Calculated properties

tin monoxide in Pnma
functional: rev-vdW-DF2
density: 5.829 g/cm³
mean distance to the nearest neighbour: 2.146 Å
lattice constant a: 11.86 Å
lattice constant b: 3.380 Å
lattice constant c: 3.829 Å
mean distance from the O site to its 3 nearest neighbours: 2.167 Å
measured: SnO (cubic or tetragonal): density = 6.446 g/cm³

GeC in Cm
functional: PW91
remark: doubtful
density of states within about 0.2 eV of the Fermi level: 0.231 states/eV per atom

TiCrC$_{2}$ in R$\bar{3}$m, uniaxially strained by -3.6% along [0001], zero transverse strain
functional: DFT-PBE
theoretical band gap: 0.00 eV

Mg$_{2}$Br$_{3}$F, isolated sheet
functional: PBE0@PBE
theoretical band gap: 4.43 eV

tantalum pentoxide in Cmmm, uniaxially strained by -3% along [100]
functional: DFT-PBE
longest distance from O to its first shell of neighbours: 2.265 Å
mean transverse strain: 0.933 %

CSi$_{5}$N$_{8}$ in I$\bar{4}$
functional: DFT (LDA)
theoretical smallest direct gap: 2.466 eV

rock-salt zinc oxide, -0.5% biaxial strain parallel to (001)
functional: DFT-HSE06
theoretical smallest direct gap: 3.923 eV
measured: unstrained ZnO (P63mc): band gap = 3.2 eV (300 K)

Ta$_{3}$MoO$_{8}$ in Immm, at 20 gigapascals
functional: DFT-PBE
theoretical band gap: 0.00 eV

HfZrWNb$_{2}$N$_{5}$ in Imm2
functional: SevenNet-l3i5 (machine-learned potential)
lowest optical phonon at the zone centre (negative if imaginary): -94.97 cm⁻¹

niobium phosphide in P$\bar{6}$m2, -2.25% biaxial strain parallel to (10$\bar{1}$0)
functional: DFT-r2SCAN
lattice constant c: 3.248 Å
density: 6.592 g/cm³
mean distance to the nearest neighbour: 2.513 Å
shortest distance from Nb to its first shell of neighbours: 2.513 Å
longest distance from Nb to its first shell of neighbours: 2.528 Å
strain normal to the (10-10) plane: 2.187 %
measured: unstrained NbP (tetragonal, I41md): density = 6.5 g/cm³ (298 K)

ordered Ga$_{0.5}$Al$_{0.5}$P in P$\bar{4}$m2
functional: DFT-r2SCAN
volume: 20.6 Å³/atom

KSbO2 in R-3m
functional: rev-vdW-DF2
theoretical smallest direct gap: 1.476 eV